Computed values

We ran r2SCAN+rVV10 with HSE06 band edges on F-43m GaP(110) on Im-3 IrP3(110) and found that its valence-band offset (GaP minus IrP3) is -1.55 eV and its conduction-band offset (GaP minus IrP3) is -0.03 eV.
We ran r2SCAN+rVV10 on hexagonal Zn(0001) covered by monoclinic NbTe2(20-1) and found that its separation work is 0.60 J m⁻², its shortest interfacial contact distance is 2.78 Å and its Φ(NbTe2) − Φ(Zn) is 0.76 eV.